DFT results

Compound & Case & Functional & Remark & ΔE_seg from a substitutional site in bulk NiSi2 (negative = attractive) [eV] \\
\hline
Si on the Ni site at the Σ11 (113)[1-10] symmetric tilt grain boundary in fluorite NiSi2 & replacing Ni at a distance of 1.9 Å from the grain-boundary plane, 0.72 nm² per antisite atom & r2SCAN & not checked against measurements & -0.61 \\